{"formula": "gaseous IrCp(PF3)", "case": "name: (cyclopentadienyl)(trifluorophosphine)iridium", "xc": "binary-encounter-Bethe (BEB) theory on Hartree-Fock orbitals with an ωB97M-V threshold", "remark": "not checked against measurements; Hartree-Fock's electronic state may differ from DFT's; a ground state's spin is unsure", "total EI cross section (8 eV) [Å²]": 0.114, "total EI cross section (10 eV) [Å²]": 0.674, "total EI cross section (12 eV) [Å²]": 1.60, "total EI cross section (15 eV) [Å²]": 3.39, "total EI cross section (20 eV) [Å²]": 6.92, "total EI cross section (30 eV) [Å²]": 13.2}